amorphous HfO2 with 6.7 OH per nm², tetrakis(dimethylamido)hafnium adsorbed on a full inhibitor layer of butyltrihydroxysilane (bound by Si(nBu)(OH)3 + OH* → SiC4H11O3* + H2O; 4.2 per nm²), less one molecule per cell,, 1.19 nm² cell; ωB97M-V//r2SCAN+rVV10 (remark: not checked against measurements; one patch of a glass that a learned potential made; the reference layer relaxed to a lower form); molecular adsorption energy (negative if bound) -1.05 eV